Calculated properties

Crystal	Space group	System	Theory	IP [eV]
BaSn2S4	Pnma	(100) surface, ending in S over 2 Sn, from the bulk band edges	r²SCAN+rVV10	5.49
Cs₂PSe₅	P1̄, no. 2	(101) face, top layer Cs, then 3 Se, from the bulk band edges	DFT-HSE06	4.66